First-principles data

formula & case & theory & remark & result \\
\hline
densified amorphous SiO2 & reaction Si-O + H2O → Si-OH + H-O of one molecule with one Si-O bond, at one 1.61 Å bond picked as typical, with the attacked Si bonded to 4 O, and the leaving O to 2 Si at an angle of 143° to the bond, in the product & r2SCAN+rVV10 & the glass is a bond-switching model & distance from the attacked Si to the leaving O 2.97 Å; distance from the attacked Si to the molecule's O 1.64 Å; distance from the molecule's O to the transferred H 3.36 Å; distance from the leaving O to the transferred H 0.97 Å \\
cleavage of the Ge–Sn bond by aqueous F⁻ in the GeH$_2$(OH)-SnH$_3$ cluster model of GeSn & 3 further explicit waters, etchant at 1 mol/L, direct path with no adduct & r2SCAN-D4/SMD//B3LYP-D4 & this method missed its lab check & Gibbs energy barrier at 25 °C (largest rise from the reactants or any minimum reached first) 111.6 kJ/mol; log10 of the Eyring rate per bond in s⁻¹ (25 °C, 1 mol/L of etchant) -6.8 \\